DFT results

Within DFT-r2SCAN, the (10-11) surface of Zr2Mo3C5 [P63/mmc] is found to have a surface formation energy of 2.71 J m-2. Within the study of a defect (r2SCAN+rVV10, against HSE06's band edges), the Ag(Cd) defect in Al2CdSiP4 [Pmn21, no. 31] is found to have an energy of formation of the defect with the Fermi energy at the gap centre, in the growth limit that favours it of 0.38 eV. Within DFT-r2SCAN, V2Cr2Tl3KCl10F2 [P1, no. 1] is found to have a V/N of 24.3 Å³ per atom. Te on I's site in Al2PI3 [I-42d] was studied in the study of a defect (r2SCAN, along one configuration coordinate), where its acceptor emission bandwidth at RT equals 0.35 eV and its total Huang-Rhys (HR) factor of the defect centre equals 12.9.